{"formula": "amorphous SiBCN with 8% H (modelled as Si28B24N54C8H10)", "case": "reaction Si-N + HF → Si-F + H-N of one molecule with one Si-N bond, lowest found in a search over such bonds", "xc": "r²SCAN on r²SCAN+rVV10 geometries", "remark": "barely checked against measurements; the glass is a bond-switching model; this glass's gap and easiest reactions may be those of defects; probably about 0.2 eV too low, to judge by coupled cluster on molecules; the molecule may have easier ways to react; the attacked bond doesn't fully break", "transition-state energy relative to the gas-phase molecule and pristine glass [eV]": -0.59}
{"formula": "Cu (111), bare", "case": "reaction HfI4 → HfI3* + I* at a full inhibitor layer of 3-hexyne (bound by hexyne → C6H9* + ½ H2; 2.7 per nm²), 1.48 nm² periodic slab model", "xc": "r²SCAN+rVV10", "remark": "not checked against measurements; the inhibitors move aside, over an unknown barrier", "apparent activation energy relative to the separated reactants [eV]": -1.17, "activation barrier from the adsorbed state [eV]": 0.20, "E_TS(inhibited) − E_TS(uninhibited), each at its best site [eV]": 1.46, "reaction energy from the separated reactants to the adsorbed products [eV]": -1.25}
{"formula": "NH2/NH-terminated amorphous Si3N4 (4.3 NH2/nm², 4.3 NH/nm²)", "case": "reaction [C6H4N3]* + MoCl5 → Cl* + [C6H4N3]MoCl4 at a full inhibitor layer of benzotriazole (bound by benzotriazole + NH2* → C6H4N3* + NH3; 3.4 per nm²), 1.16 nm² periodic slab model", "xc": "r²SCAN+rVV10", "remark": "not checked against measurements; from a constrained structure, not a true saddle; its edge-sharing tetrahedra may be unusually reactive; one patch of a glass that a learned potential made; the slab has a lower form", "apparent activation energy relative to the separated reactants [eV]": 0.52, "activation barrier from the adsorbed state [eV]": 1.24}
{"formula": "amorphous SiO2 with 4.1 OH per nm²", "case": "reaction O-H* + Ru(cymene)(chd) → O-Ru(cymene)(chd·H)* (Ru(cymene)(chd) = (1,3-cyclohexadiene)(p-cymene)ruthenium) at a full inhibitor layer of bis(dimethylamino)dimethylsilane (bound by SiMe2(NMe2)2 + H* → SiC4H12N* + C2H7N; 2.1 per nm²), 1.45 nm² cell", "xc": "HSE06-D3(BJ)//r²SCAN+rVV10", "remark": "not checked against measurements; an unconfirmed saddle; one patch of a glass that a learned potential made; the slab has a lower form", "apparent activation energy relative to the separated reactants [eV]": 0.97, "activation barrier from the adsorbed state [eV]": 1.82, "E_TS(inhibited) − E_TS(uninhibited), each at its best site [eV]": 1.63}
{"formula": "fluorosilicate glass (SiOF) with 7% F (modelled as Si36F8O68)", "case": "reaction Si-F + NH3 → Si-NH2 + HF of one molecule with one Si-F bond, at one 1.58 Å bond picked as typical, with the attacked Si bonded to F at 1.58, O at 1.60, O at 1.61 and O at 1.61 Å, and the leaving F to 1 Si", "xc": "r²SCAN+rVV10", "remark": "barely checked against measurements; the glass is a bond-switching model; probably about 0.2 eV too low, to judge by coupled cluster on molecules", "transition-state energy relative to the gas-phase molecule and pristine glass [eV]": 0.84, "barrier to reaction from the molecule's energetically most favourable state beside the bond [eV]": 1.24}
{"formula": "Ru (0001), bare", "case": "reaction HfCp(NMe2)3 → C11H22HfN3* + H* (by C-H scission; HfCp(NMe2)3 = (cyclopentadienyl)tris(dimethylamido)hafnium) at a full inhibitor layer of benzotriazole (bound by benzotriazole → C6H5N3*; 1.9 per nm²), less one molecule per cell,, 1.57 nm² periodic slab model", "xc": "optB88-vdW//r²SCAN+rVV10", "remark": "not checked against measurements; a spectator ligand has slipped on or left its metal", "apparent activation energy relative to the separated reactants [eV]": -0.77, "activation barrier from the adsorbed state [eV]": 0.53, "E_TS(inhibited) − E_TS(uninhibited), each at its best site [eV]": 1.40}
{"formula": "SiOCN (amorphous, 11 at% H, model formula Si40O40N18C10H14)", "case": "reaction Si-O + H2 → Si-H + H-O of one molecule with one Si-O bond, at one 1.66 Å bond picked for a low product, with the attacked Si bonded to 2 O, 1 N and 1 C, and the leaving O to 2 Si at an angle of 172° to the bond", "xc": "r²SCAN on r²SCAN+rVV10 geometries", "remark": "barely checked against measurements; the glass is a bond-switching model; probably about 0.2 eV too low, to judge by coupled cluster on molecules", "transition-state energy relative to the gas-phase molecule and pristine glass [eV]": 2.26, "barrier to reaction from the molecule's energetically most favourable state beside the bond [eV]": 2.12}
{"formula": "bare TiN(100)", "case": "reaction HfCl4 → HfCl4* (between the inhibitors) at a full inhibitor layer of ethanol (bound by EtOH → C2H5O* + ½ H2; 6.7 per nm²), less one molecule per cell,, 1.78 nm² cell", "xc": "rev-vdW-DF2//r²SCAN+rVV10", "remark": "not checked against measurements; the top may be a constrained point on the way into the layer", "apparent activation energy relative to the separated reactants [eV]": -0.19, "activation barrier from the adsorbed state [eV]": 0.26}
{"formula": "bare Mo(110)", "case": "reaction [C4H7O]* + Hf(NMe2)4 → NMe2* + [C4H7O]Hf(NMe2)3* (Hf(NMe2)4 = tetrakis(dimethylamido)hafnium) at a full inhibitor layer of butanal (bound by butanal → C4H7O* + ½ H2; 5.9 per nm²), less one molecule per cell,, 1.54 nm² cell", "xc": "optB88-vdW//r²SCAN+rVV10", "remark": "not checked against measurements; from a constrained structure, not a true saddle", "apparent activation energy relative to the separated reactants [eV]": 3.30, "activation barrier from the adsorbed state [eV]": 4.24}
{"formula": "amorphous Si4O5N2", "case": "reaction Si-N + HF → Si-F + H-N of one molecule with one Si-N bond, at one 1.73 Å bond picked as typical, with the attacked Si bonded to 2 O and 2 N, and the leaving N to 3 Si at angles of 107° and 129° to the bond", "xc": "rev-vdW-DF2 on r²SCAN+rVV10 geometries", "remark": "barely checked against measurements; a learned potential made the glass; probably about 0.2 eV too low, to judge by coupled cluster on molecules; the attacked bond doesn't fully break", "transition-state energy relative to the gas-phase molecule and pristine glass [eV]": 0.94, "barrier to reaction from the molecule's energetically most favourable state beside the bond [eV]": 1.29}
{"formula": "amorphous HfO2 with 6.7 OH per nm²", "case": "reaction O-H* + Hf(MeCp)2Me2 → O-Hf(MeCp)Me2* + MeCpH (Hf(MeCp)2Me2 = dimethylbis(methylcyclopentadienyl)hafnium) at a full inhibitor layer of aniline (bound by aniline + OH* → C6H6N* + H2O; 4.2 per nm²), 1.19 nm² cell", "xc": "ωB97M-V//r²SCAN+rVV10", "remark": "not checked against measurements; from a constrained structure, not a true saddle; one patch of a glass that a learned potential made", "apparent activation energy relative to the separated reactants [eV]": 5.89, "E_TS(inhibited) − E_TS(uninhibited), each at its best site [eV]": 5.80}
{"formula": "Cu2O(100) with 5.6 bridging OH per nm² (a model of copper's native oxide)", "case": "reaction O-[C4H12NSi]* + MoCl5 → O-MoCl4* + [C4H12NSi]Cl at a full inhibitor layer of bis(dimethylamino)dimethylsilane (bound by SiMe2(NMe2)2 + H* → SiC4H12N* + C2H7N; 1.4 per nm²), less one molecule per cell,, 1.43 nm² cell", "xc": "rev-vdW-DF2//r²SCAN+rVV10", "remark": "not checked against measurements", "apparent activation energy relative to the separated reactants [eV]": 0.52, "activation barrier from the adsorbed state [eV]": 2.70, "reaction energy from the separated reactants to the adsorbed products [eV]": -0.83, "reaction energy from the separated reactants to the separated products [eV]": -1.13}